First-principles data

PBEsol gives K4InI5 (space group I4/m, tetragonal) a mean electronic relative permittivity of 3.655, a long-wavelength refractive index (mean over directions) of 1.912 and a birefringence (extraordinary less ordinary index) of 0.096.
PBEsol predicts that LiAgIn2SeS3 (space group P1, triclinic) (remark: doubtful) has a mean electronic relative permittivity of 6.716 and a long-wavelength refractive index (mean over directions) of 2.591.